[LAK on r²SCAN geometries] a-In–Ga–Zn–O with cation ratio In:Ga:Zn = 1:4:1, O atom (bonded to 2 Ga and 1 Zn; 3.91 Å from the defect) at interstitial H (charge +1; as a hydroxyl; nearest metals Ga at 2.3 Å, Ga at 2.4 Å, Ga at 2.7 Å, Ga at 3.0 Å and Ga at 3.0 Å) (remark: such values missed their lab check; a learned potential made the glass): C_Q(¹⁷O) = 4.07 MHz
[rev-vdW-DF2] Ir in place of one Si atom 1.5 Å below the Si-terminated IrSi(011) surface, axes b < a < c (remark: this method missed its lab check on pure metals; a whole plane shifted sideways, so it may depend on the slab's size; reference state: a whole plane shifted sideways, so it may depend on the slab's size): seg. energy (ref. like site at depth 4.5 Å, negative favors this site) = -0.47 eV
[G0W0@ωB97X-D3(BJ)//ωB97X-D3(BJ)] gaseous NCl2Br, name: bromodichloroamine: binding energy of occupied level 1 counted down from the HOMO, degenerate levels counted once = 10.3 eV, binding energy of occupied level 2 counted down from the HOMO, degenerate levels counted once = 11.2 eV, binding energy of occupied level 3 counted down from the HOMO, degenerate levels counted once = 11.5 eV, binding energy of occupied level 4 counted down from the HOMO, degenerate levels counted once = 12.1 eV, binding energy of occupied level 5 counted down from the HOMO, degenerate levels counted once = 12.9 eV, binding energy of occupied level 6 counted down from the HOMO, degenerate levels counted once = 15.4 eV
[HSE06 hybrid DFT] V_O near the a-Y2O3/a-SiO2 interface, 1.3 Å from interface 1 in a-Y2O3, coordinated by 4 Y (remark: one site in one model; not converged with the cell's size; a lower structure may be missing; this method missed its lab check; includes rebonding): vertical defect level above the valence band edge of amorphous Y2O3, charge state +2 to +1 = 4.98 eV, E_relax after vertical transition (+2 → +1) = 1.25 eV, vertical defect level above the valence band edge of amorphous Y2O3, charge state +1 to +2 = 2.16 eV, E_relax after vertical transition (+1 → +2) = 1.57 eV, 1D configuration coordinate offset ΔQ, charge states +2/+1 = 5.3 amu^½ Å
[PBEsol ΔSCF on r²SCAN+rVV10 geometries] bare (010)-oriented β-Ga2O3 surface, surface Ga atom (bonded to 4 O, and to C of the adsorbate; 0.3 Å above the adsorbate-free surface's top heavy atom) beside reacted hexafluorobutadiene (split into F (on Ga) and C4F5 (on Ga and O)), adsorbate coverage of 0.73 per nm² (remark: its lab check passed, but had no case like this; the surface is metastable, as it has a lower form; its calibration, in a metal, may not carry over; other products may be lower): Ga 2p3/2 core-level binding energy (CLBE, from the surface's pre-adsorption vacuum level, aligned to one measured peak) = 1123.28 eV
[PBEsol on HSE06 geometries] monoclinic ZrO2 (P21/c), Pt on Zr's site, charge -1, spin 1/2, about C1 symmetry, nucleus: Zr with 7 O at 1.99 to 2.32 Å, 3.97 Å from the atom with the most spin (remark: hardly checked against measurements for such a metal; this charge is never the stable one; the isotropic part is numerically unsure by about 3 MHz; the isotropic part lacks core polarization): isotropic hyperfine parameter a for zirconium-91 = -3.51 MHz
[r²SCAN with HSE06 band edges] Ga3AlP4 (P-43m), C on Al's site, an ordered alloy, in the growth that favours it most, with chemical potentials relative to the elements of 0 eV for C and -1.49 eV for Al (remark: not checked against measurements): formation energy at the VBM for charge state +1 = 2.39 eV, formation energy at the VBM for charge state 0 = 3.82 eV, formation energy at the VBM for charge state -1 = 5.36 eV, formation energy (EF = Eg/2) = 3.53 eV
[DFT (PBEsol)] diffusion of the Ni vacancy along the coincidence interface of Si-terminated NiSi2(111) with N-terminated TiN(111), matched at 7:12 surface cells, rotated by 10.9°, TiN strained by -2.8% and -2.8% (remark: the same calculation in r2SCAN missed its lab check; an idealized interface): E_segr vs the same defect in bulk NiSi2 (<0 = bound) = -1.68 eV
[RPBE//rev-vdW-DF2] atomic H adsorbed on Si-terminated CoSi2(111) precovered with 2.7 Me-amd per nm², 1.49 nm² cell, Me-amd: N,N'-dimethylacetamidinate (remark: the same calculation in rev-vdW-DF2 missed its lab check on clean surfaces; the layer rearranges into a lower form than its reference): formation energy relative to H2(g) = -0.15 eV
[r²SCAN on r²SCAN+rVV10 geometries] WO3 glass, one He atom, lowest-energy solute site in one amorphous cell, centred 3.51 Å from the nearest atom of the solute-free host, minimum solute–host separation r(He–O) = 3.50 Å (remark: not checked against measurements; a learned potential made the glass; its cells are open ones, with large voids): dissolution energy (referenced to the free gas, negative if favorable) = -0.01 eV
[HSE06-D3(BJ)//r²SCAN+rVV10] hydroxylated α-cristobalite SiO2(101) (single silanols, 4.9 OH/nm²), reaction Zn-O-H* + SiH3(NiPr2) → Zn-O-SiH3* + HNiPr2 (next cycle's ligand exchange; following O-H* + ZnMe2 → O-ZnMe* + CH4 and then O-ZnMe* + H2O → O-Zn(OH)* + CH4; the grafted Zn is bonded to one O and one OH of the surface), periodic cell with a 1.63 nm² cross section (remark: not checked against measurements; the reference surface relaxed to a lower form): adsorption energy prior to reaction (negative values indicate binding) = -0.79 eV, net energy change from isolated reactants to isolated products = -0.56 eV, energy of the adsorbed products relative to the separated reactants, prior to desorption = -1.06 eV, energy cost of releasing the product molecule from the surface into the gas phase = 0.49 eV
[r2SCAN meta-GGA] AlP:Si (F-43m, N_Si = 7.6×10²⁰ cm⁻³, 3.12% of P sites), neutral dopants in a periodic supercell, lattice constants fixed at the undoped r2SCAN values, -43m site symmetry, without SOC (remark: not checked against measurements; another form is close in energy, and other methods may prefer it; its carriers are neither clearly free nor bound; the valence band edge is ill-defined): shift of the lowest minority-spin VBM-derived level upon doping = -0.246 eV, minority-spin spectral weight carried by the lowest level arising from the splitting of the valence band maximum (VBM) = 43 %, doping-induced shift of the second-lowest level of the split valence band edge (minority spin) = 0.358 eV, spectral weight of the second-lowest-energy component of the split valence band maximum in the minority-spin channel = 55 %
[HSE06 + one-dimensional multiphonon theory] HfZrO4 (Pc), Ag on Hf's site, net spin 1 μB at charge -2 and 0 μB at charge -3 (remark: the host also self-traps holes; other routes probably dominate; depends on where the coupling is taken; such values missed their lab check badly, and real capture can be far faster): direct non-radiative multiphonon capture cross-section for holes at 300 K, defect initially in charge state -3 = 3.2e-21 cm², direct non-radiative multiphonon capture cross-section for holes at 150 K, defect initially in charge state -3 = 8e-22 cm², direct non-radiative multiphonon capture cross-section for holes at 450 K, defect initially in charge state -3 = 2.3e-20 cm², nonradiative hole capture coefficient at 300 K, direct multiphonon emission, for a centre initially in charge state -3 = 2.4e-14 cm³/s, thermal activation energy of σp near 300 K, hole capture by the defect in charge state -3 = 0.10 eV
[r2SCAN meta-GGA] orthorhombic ZrSi2 (No. 63), S hopping between interstitial positions, S displacing Si from its lattice site at rest, top saddle point for migration within (010), 4 Si + 3 Zr neighbours, Si host atoms off their ideal sites: d_min(S-Si) = 2.28 Å, d_min(S-Zr) = 2.71 Å, S offset from the closest perfect-lattice Si position (a vacancy) = 0.23 Å
[B3LYP-D4/C-PCM] hydrolysis of the Si–N bond in the silicon nitride cluster model SiF3-NHSiF3 by water in aqueous solution, in neat water with 3 additional explicit waters, associative route (remark: this method missed its lab check; ωB97M-V's Si-N barriers are far below those from measured etch rates): free energy rise between the two structures that determine the ωB97M-V barrier (25 °C) = 38.4 kJ mol⁻¹
[r2SCAN meta-GGA] Zn interstitial in a-SiBCN with 8% H, 0 charge state, average over supercells (remark: the glass is a bond-switching model; the guest binds to a flaw of the glass in some cells): atoms-in-molecules charge of Zn in the pre-migration state = 1.15 e, M_tot (initial state of migration) = 0.0 μB, Zn nearest-neighbor distance before migration = 1.93 Å, strain energy of the glass in the initial state of migration = 2.20 eV
[transition-state theory on PBEsol with r²SCAN+rVV10's prefactor] isolated Cu adatom at the B-type step (triangular microfacet) on Os(0001) (remark: the same calculation in r2SCAN+rVV10 missed its lab check on barriers): edge-diffusion jump rate per path along the base of the step at 25 °C = 2300 s⁻¹, edge-diffusion jump rate per path along the base of the step at 100 °C = 140000 s⁻¹, edge-diffusion jump rate per path along the base of the step at 250 °C = 1.5e+07 s⁻¹, edge-diffusion jump rate per path along the base of the step at 400 °C = 2.1e+08 s⁻¹
[r²SCAN-D4//ωB97X-D3(BJ)] product complex of the gas-phase ligand exchange PtH(CH3)2Cp + AlH3 → PtH2(CH3)Cp + AlH2(CH3), singlet state (remark: not checked against measurements): enthalpy relative to the separated reactants at 298 K = -117.5 kJ mol⁻¹
[r²SCAN ΔSCF on r²SCAN+rVV10 geometries] TiN(111), with a full layer of NH in the places of the next N, surface N atom (bonded to 3 Ti, and to Zn of the adsorbate; level with the adsorbate-free surface's top heavy atom) beside the adsorbed product of the step N-H* + ZnEt2 → N-ZnEt* + C2H6, coverage 1.08 per nm² (remark: its lab check passed, but had no case like this; an idealized termination; the product may have lower forms): N 1s core-level binding energy (CLBE, Fermi-level reference, aligned to one measured peak) = 396.04 eV, N 1s core-level shift with respect to the substrate line = -1.18 eV, N 1s core-level shift excluding final-state screening, relative to the same line of the substrate = -1.16 eV, final-state (screening) contribution to the N 1s binding energy shift from the substrate line = -0.02 eV
[PBEsol on r²SCAN geometries] interstitial Rh in organosilicate glass (SiCOH) where methyl groups number one-third of the Si atoms, charge state +2, EF at midgap, averaged over the lowest-energy site of each cell (remark: not checked against measurements; the glass is a bond-switching model): solution energy referenced to bulk Rh = 6.86 eV, solution energy relative to an isolated Rh atom = 0.19 eV
[BEEF-vdW on rescaled rev-vdW-DF2 geometries] outward diffusion of N at the stepped Rh(211) surface, the most weakly bound atom of an adsorbed layer of 5.6 N atoms/nm² (4 per cell), with the others left on the surface, from its most stable site 2.15 to 4.3 Å deep to that up to 2.15 Å deep (remark: not checked against measurements; not the effective barrier, as the route passes a lower minimum that would trap the atom): energy of the saddle point relative to the starting site, without zero-point energy = 0.99 eV
[r²SCAN on r²SCAN+rVV10 geometries] Si0.5Ge0.5(100)-p(2×2) (clean, asymmetric-dimer model), Ru atom (in O3Ru; bonded to 3 O, and to Si and 2 Ge of the surface) of reacted RuO4 (split into ORu (on Ge and Si), 2 × O (on Ge and Si) and O (on Si)), adsorbate coverage of 0.82 per nm² (remark: one random arrangement of the alloy; other products may be lower): Bader atomic charge q(Ru) in the electronic ground state = 0.16 e, Bader charge of Ru with the core hole (hole charge included) = -0.07 e, Bader electrons gained by the adsorbate upon core-hole creation (overestimates the charge transfer) = 1.08
[r²SCAN+rVV10] β-ZrF4 (-111) facet, ligand transfer F* + GaCl3 → Cl* + GaFCl2, which hands Cl to a top Zr atom (originally bonded to 6 F), lateral cell area of 1.80 nm² (remark: this method missed its lab check on barriers; a higher saddle may lie on the way; a lower path may exist; the barrier may be largely the molecule's release from another site): activation energy Ea, referenced to the adsorbed state = 0.62 eV, TS energy relative to separated reactants = -0.56 eV, reverse barrier height referenced to the adsorbed products = 0.10 eV, overall activation energy with desorption included, taken as the largest climb from any state to a later one = 1.80 eV
[r2SCAN meta-GGA] zinc-blende BP (F-43m), interstitial Pt: shortest Pt–B bond length, q = +2 = 1.96 Å, shortest Pt–B bond length, q = +1 = 2.00 Å, shortest Pt–B bond length, q = 0 = 2.01 Å